| Formula | Case | Theory | Remark | Zn 2p3/2 BE shift from the substrate signal [eV] |
|---|---|---|---|---|
| bare wurtzite ZnO(10-10) | surface Zn atom (bonded to 3 O, and to F of the adsorbate; 1.0 Å below the adsorbate-free surface's top heavy atom; Zn-O 1.92 to 1.97 Å, Zn-adsorbate F 1.97 Å) beside the adsorbed product of the step WF5* → WF4* + F* (earlier: WF6 dissociates at its bond to F), coverage 0.75 per nm² | PBEsol ΔSCF on r2SCAN+rVV10 geometries | its lab check passed, but had no case like this; the product may have lower forms | 0.75 |